Compound & Theory & Remark & Result \\
\hline
MoNBr3 on β-Mo2N(001) with both Mo and N atoms in the terminating layer & rev-vdW-DF2 & - & shortest bond from adsorbate Mo to surface Mo 2.77 Å; shortest bond from adsorbate Br to surface Mo 2.61 Å; shortest bond from adsorbate N to surface Mo 2.02 Å; longest Mo-Br bond length within the adsorbate 2.82 Å; Mo-N bond length within the adsorbate 1.74 Å \\
Mo(110) with adsorbed MoCl5 & rev-vdW-DF2 & some starts fell apart, so it may be short-lived & shortest bond from adsorbate Mo to surface Mo 2.60 Å; shortest bond from adsorbate Cl to surface Mo 2.58 Å; longest Mo-Cl bond length within the adsorbate 2.52 Å \\